First-principles data

* clean Si-Co-Si trilayer-terminated CoSi₂(111), surface Si atom (bonded to 3 Co and 2 Si, and to N of the adsorbate; 0.1 Å above the adsorbate-free surface's top heavy atom; one of 3 alike) beside intact adsorbed ZrCp(NMe2)3, coverage = 0.91/nm2: r2SCAN on r2SCAN+rVV10 geometries (remark: partly dissociated, with a bond stretched by over 18%) ground-state q_Bader(Si) 0.92 e, Bader charge of Si with the core hole (hole charge included) 0.07 e
* amorphous ternary oxide containing indium and zinc in a mole ratio of 2 to 1, Zn atom (neighbours O at 1.89, 2.00, 2.23 and 2.30 Å; H at 1.74 Å; nearest metal In at 3.11 Å; 1.74 Å from the defect) at an O vacancy holding one H (charge +1; as H on metal; the missing O was bonded to 4 In and 1 Zn; nearest metals Zn at 2.1 Å, In at 2.3 Å, In at 2.3 Å, In at 2.5 Å and In at 2.7 Å): r2SCAN meta-GGA (remark: not checked against measurements; a learned potential made the glass; without the cell's charged background, about 0.2 eV higher per unit of positive charge; with the core hole its sign may differ) Zn 1s XPS binding energy shift (initial-state approximation) referenced to the mean of all Zn sites in the defect-free film 0.60 eV, initial-state Zn 1s core-level binding energy shift relative to the same atom in the defect-free structure 0.63 eV
* aqueous Y(OH)2(H2O)-OY(OH)2(H2O), before any attack on the bond shown by the dash: B3LYP-D4/C-PCM Y–O(leaving group) distance 2.226 Å
* SiO₂(101) (α-cristobalite, 4.9 single silanols/nm²), band of the Si-O stretch of OH bonded to Si (one mode per cell) at the reacting site after the step O-H* + Hf(OEt)4 → O-Hf(OEt)3* + EtOH, 1.6 nm² supercell: GGA-PBEsol (remark: the product may have lower forms) average interatomic distance in the bonds that stretch 1.621 Å
* diamond cubic Si in Fd-3m, platinum–tellurium complex (Pt_Si–Te_Si), charge +1, spin 1/2, about Cs symmetry, nucleus: Si with 4 Si at 2.35 to 2.37 Å, 5.97 Å from the atom with the most spin, mean of 2 alike: PBEsol on HSE06 geometries (remark: the isotropic part lacks core polarization) A_iso(²⁹Si) -14.5 MHz, A_dip(²⁹Si) (A∥ = A_iso + 2A_dip) -2.29 MHz
* dissociation of adsorbed CH₃OH into adsorbed CH₂OH and H on CO-precovered Ir(111) (3.9 CO per nm²), 1.03 nm² surface supercell: harmonic transition-state theory on RPBE//rev-vdW-DF2 (remark: any barrier to entering the layer is left out) log10 of the unblocked reaction probability per gas-surface encounter at 300 °C (no blocking by the layer) -14.8
* amorphous Ga-Zn oxide (Ga:Zn = 2:1), O atom (bonded to 2 Ga and 1 Zn; 2.82 Å from the defect) at an O vacancy holding one H (charge +1; as H on metal; the missing O was bonded to 3 Ga; nearest metals Ga at 1.8 Å, Ga at 1.9 Å, Ga at 2.9 Å, Ga at 3.5 Å and Zn at 3.5 Å): r2SCAN meta-GGA (remark: such values missed their lab check; a learned potential made the glass) oxygen-17 quadrupolar coupling C_Q 5.78 MHz, η (EFG) 0.35
* Hf1 O4 Zr1 in Pc, fluorine–yttrium complex (F_O–Y_Hf), polar orthorhombic phase, Hf and Zr in alternate (001) planes, charge -1, spin 1/2, on the O site with 1 Hf and 2 Zr at a mean 2.11 Å, about C1 symmetry, nucleus: Zr with 6 O at 2.11 to 2.39 Å and 1 F at 2.18 Å, with the most spin: DD-PBE0 on HSE06 geometries (remark: hardly checked against measurements for such a metal; this charge is never the stable one; the orbital term is left out, and may be large; the isotropic part lacks core polarization) b(⁹¹Zr) (axial hf coupling, A∥ = a + 2b) -13.1 MHz
* C1 N4 Si2 in Aea2, tantalum replacing carbon (Ta_C): G0W0@r2SCAN + r2SCAN relaxation energies (remark: spin-orbit coupling matters here, and is left out; less sure for a partly filled d or f shell; an unsure finite-size correction; the carriers may be the host's own; a charge may not be stable; the host's gap may be too narrow; not converged with the cell's size; not checked against measurements) (2-/3-) defect level above the top of the valence band 5.01 eV
* Cl2 adsorbed on hydroxylated β-Ga2O3(010), with 5.8 terminal OH and 5.8 bridging OH per nm², coverage 0.73 per nm², intact: r2SCAN+rVV10 closest bonding distance of adsorbate Cl to surface O 2.15 Å, closest H···Cl hydrogen-bonding contact, surface O-H as donor 2.22 Å, largest Cl-Cl bond length change upon adsorption 0.181 Å
* unpassivated InP(110) surface, etch step CCl4(g) → CCl3 (near the surface, with no covalent bond to it) + Cl (on 1 In) (CCl4 breaking its C-Cl bond), surface unit cell of 1.47 nm²: rev-vdW-DF2//r2SCAN+rVV10 (remark: not checked against measurements) barrier height measured from the adsorbed state 0.51 eV, transition-state energy vs. reactants at infinite separation 0.10 eV, energy barrier for the back reaction 0.01 eV, highest overall barrier between any state and a later state on the energy profile 0.51 eV
* Al2 Pt1 in Fm-3m, unsupported 1.08-nm-thick nanosheet with (100) faces, made, 7 atomic layers thick, Al-terminated top and bottom, current in the [001] direction at 300 K: PBEsol on rescaled r2SCAN geometries (remark: not checked against measurements) ballistic electrical conductance per unit transverse length 10.5 G₀/nm, conductance per unit cross-section in the ballistic limit 0.753 ×10¹⁵ S/m², ballistic G/A as a fraction of the bulk value 0.817, conductivity ratio σ/σ_bulk assuming equal, constant relaxation times 0.656
* Al2 Au1 in Fm-3m, interstitial boron (Bᵢ), a further low-energy site, B surrounded by 1 Au and 4 Al, offset 1.40 Å from the closest undisplaced Au position: r2SCAN meta-GGA B LVM energy (lowest of 3 modes, fixed host) 66 meV, B LVM energy (middle of 3 modes, fixed host) 66 meV, highest vibrational mode energy ħω of B (host atoms fixed) 67 meV
* CH₂CCHCCH₂* → CH₂CCHCCH* + H* on the Ni/Si-terminated NiSi(010) surface (lattice parameters b < a < c): harmonic transition-state theory on optB88-vdW//rev-vdW-DF2 (remark: the same calculation in rev-vdW-DF2 missed its lab check on barriers; the barrier may be too low, as DFT didn't follow the whole path) lg(k_fwd/s⁻¹) at 200 °C 0.7, lg(k_fwd/s⁻¹) at 300 °C 2.9, lg(k_fwd/s⁻¹) at 400 °C 4.4, log10 kb (s⁻¹ per site, unit coverages) at 300 °C 3.7
* Al1 As1 in F-43m, under uniaxial compression along [111], all other stress components relaxed: r2SCAN meta-GGA E_strain at 0.8% compressive strain 0.6 meV per atom, E_strain at 2% compressive strain 4.0 meV per atom, E_strain at 4% compressive strain 16.2 meV per atom, E_strain at 6% compressive strain 36.8 meV per atom, E_strain at 8% compressive strain 65.9 meV per atom, E_strain at 10% compressive strain 103.6 meV per atom
* bare, unpassivated (001) surface of the C54 polymorph of TiSi₂, surface Ti atom (bonded to 7 Si, and to O of the adsorbate; level with the adsorbate-free surface's top heavy atom; one of 2 alike) beside intact adsorbed Mo(CO)6, coverage = 0.64/nm2: PBEsol ΔSCF on r2SCAN+rVV10 geometries (remark: its lab check passed, but had no case like this; the thin slab distorts; the surface is metastable, as it has a lower form; its calibration, in a metal, may not carry over; at best metastable, as a reacted form is lower) BE(Ti 2p3/2) relative to the Fermi edge with single-line experimental calibration 453.98 eV
* lone In adatom on stepped Pd(111) at the B step (triangular microfacet): transition-state theory on PBEsol (remark: the same calculation in r2SCAN+rVV10 missed its lab check on barriers; the program warned about an electronic state) hop frequency per pathway along the bottom of the step at 25 °C 1.1e+06 s⁻¹, hop frequency per pathway along the bottom of the step at 100 °C 2e+07 s⁻¹, hop frequency per pathway along the bottom of the step at 250 °C 5.2e+08 s⁻¹, hop frequency per pathway along the bottom of the step at 400 °C 3.2e+09 s⁻¹
* Si0.5Ge0.5(100)-(2×1), with one Cl on each dimer atom, etch step (*Ge)(*Si)GeCl2 + HCl(g) → (*Ge)GeCl3 + *SiH (HCl breaking the Ge-Si back bond; once the site has reacted with 1 HCl), at the Ge that starts bonded to Cl at 2.17, Cl at 2.18, Si at 2.41 and Ge at 2.45 Å, whose 2.41 Å bond breaks, 1.22 nm² cell: HSE06-D3(BJ)//r2SCAN+rVV10 (remark: not checked against measurements; includes the strain of a crowded layer; one random arrangement of the alloy) E_ads of the reactant (negative if bound) -0.20 eV, ΔE_rxn from isolated reactants to product -0.27 eV
* polar orthorhombic (Pca21) HfO2 with La on 6.25% of the cation sites and V on 6.25% of the cation sites, stress-free, one quasi-random Hf28La2V2O64 cell, lowest unconstrained path found for polarization reversal in 32 formula units: r2SCAN+rVV10 (remark: not checked against measurements; the path passes a structure below both polar states) ferroelectric switching barrier 5.8 meV per formula unit
* InGaZnO₄ (R3m) containing 3.1×10²¹ cm⁻³ of I_O defects (6.25% of O sites), layered crystal, Ga and Zn never sharing a layer, neutral dopant supercell, site bonded to 1 Ga and 3 Zn, cell not relaxed after doping (undoped r2SCAN lattice), no spin-orbit: LAK on r2SCAN geometries (remark: not checked against measurements; the structure may be peculiar to so small a cell; its carriers are neither clearly free nor bound; the conduction band edge is ill-defined) dopant-induced shift of the lowest CBM sublevel -0.231 eV, Bloch spectral weight of the lowest-lying level of the split CB edge 78 %, E(2nd-lowest split CBM level, doped) − E_CBM(undoped) 2.184 eV, unfolded spectral weight of the second-lowest component of the split conduction band minimum 10 %
* amorphous mixed oxide of indium, gallium and zinc in the atomic proportions 5:1:6, O atom (bonded to 2 In and 2 Zn at 1.99 to 2.27 Å), defect-free quenched configuration #6: HSE06 on r2SCAN geometries (remark: such values missed their lab check; a learned potential made the glass) oxygen-17 quadrupolar coupling C_Q 4.71 MHz
* Hf(cyclo[CCHCHCHCH])(CH3)2Cp adsorbed on Hf/N-terminated HfN(100): rev-vdW-DF2 shortest interfacial Hf–N bond, adsorbate Hf to surface N 2.19 Å, minimum Hf-Hf bond length between adsorbate and surface 3.19 Å, shortest interfacial C–Hf bond, adsorbate C to surface Hf 2.35 Å, max. Hf-C bond length (adsorbate) 2.59 Å, intramolecular Hf–H bond length of the adsorbed species 2.34 Å, maximum C-C bond length within the adsorbate 1.46 Å
* clean Sc₂O₃(111) slab with the bixbyite structure, reaction Sc* + TiF4(g) → [1 Ti in Sc's place, with 1 F adsorbed]* + ScF3(g) at a top Sc atom (originally bonded to 5 O), surface unit cell of 1.67 nm²: rev-vdW-DF2//r2SCAN+rVV10 (remark: not checked against measurements) reaction energy for the conversion step -0.08 eV
* reaction Mo(Cp)* → Mo* + (Cp)* on Mo/Si-terminated tetragonal MoSi2(110): r2SCAN+rVV10//rev-vdW-DF2 (remark: this method puts whole depositions too far uphill) reaction energy E_rxn, non-interacting separate adsorbates 1.94 eV
* 3C-SiC in F-43m, iron replacing silicon (Fe_Si), defect charge +2, spin moment 2 μB, concentration 1·10²⁰ cm⁻³, neglecting scattering by free electrons and holes: r2SCAN + T-matrix and Boltzmann transport (remark: this method missed its lab check on dopants that give free carriers; the defect's scattering is probably a little low; leaves out scattering by the defect's spin or reorientation; may not be converged in the phonon mesh) κ_lat at room temperature with the defect modeled as a pure force-constant perturbation 347 W/m·K
* otherwise bare InN(11-20), reaction C2H5* + H* → C2H6(g) (recombinative desorption) at two bonded surface atoms (In-C2H5 and N-H), surface cell area 1.40 nm²: HSE06-D3(BJ)//r2SCAN+rVV10 (remark: not checked against measurements) ΔE to the non-interacting products (reaction energy) 1.17 eV, E_rxn, adsorbed final state, no desorption 0.78 eV, product desorption energy 0.38 eV
* orthorhombic (Pca2_1) HfO₂(001) ferroelectric capacitor with Ti-terminated TiN(111) electrodes at zero bias, 8 cation planes thick, rock-salt TiN strained to fit the film, abrupt single-domain model, polarization counted from cubic fluorite, with 1/2 O added and 1/2 H added for each outermost cation at its top interface, at the top electrode: TASK on r2SCAN+rVV10 geometries (remark: the same calculation in r2SCAN+rVV10 missed its lab check; includes any change in the interface's bonding) switching-induced shift of the electron injection barrier (P away from minus toward the electrode) 0.04 eV
* Ge-N scission by HF at an oxidized Ge nitride surface (aqueous, cluster model GeF₃-NHGe(OH)₃), 3 extra explicit H2O, [etchant] = 1 M, associative pathway: r2SCAN-D4/SMD//B3LYP-D4 (remark: this method missed its lab check; the change with temperature is unreliable) common logarithm of the transition-state theory (TST) rate per bond per second in 1 molar etchant at 80 °C 4.7
* single adatom of W on Mo(110) with one quarter of its top-layer sites taken by Ga: transition-state theory on PBEsol with r2SCAN+rVV10's prefactor (remark: not checked against measurements; the added element's arrangement is assumed) adatom hop rate per path along the easy diffusion direction at 25 °C 8.8e-15 s⁻¹, adatom hop rate per path along the easy diffusion direction at 100 °C 1.7e-09 s⁻¹, adatom hop rate per path along the easy diffusion direction at 250 °C 0.0017 s⁻¹, adatom hop rate per path along the easy diffusion direction at 400 °C 3.6 s⁻¹
* H₂ adsorbed on Si-terminated PtSi(011) (b < a < c) precovered with 6.3 Cl nm⁻², 1.58 nm² surface supercell: optB88-vdW//rev-vdW-DF2 (remark: the same calculation in rev-vdW-DF2 missed its lab check on clean surfaces; an adsorbed state may be short-lived) adsorption energy penalty vs. the clean surface (positive = weaker binding) 0.00 eV
* reaction Ru(acac)* + H* → Ru* + Hacac* on Al/Ru-terminated RuAl(110), Hacac: acetylacetone (enol), acac: acetylacetonate: rev-vdW-DF2 (remark: the saddle is only one stage's, and another may be higher; a much lower path may exist; DFT didn't follow the whole path) d(Ru–O) at the transition state for the bond being cleaved 2.17 Å, length of the forming O-H bond in the transition state 1.32 Å, ν_imag of the transition state (magnitude, slab frozen) 1126 1/cm, net Bader charge on the adsorbate in the activated complex -1.84 e, ZPVE correction to the forward barrier height -0.07 eV
* a free-standing (100) film of 6 cation layers cut from cubic (Fm-3m) HfO2, with 2 H2O taken up on each face per 25 Å² cell: r2SCAN+rVV10 (remark: not checked against measurements; the film left that phase as it relaxed, and what it became depends on the search; sensitive to the arrangement of H) abs. face-to-face vacuum-level offset 1.23 eV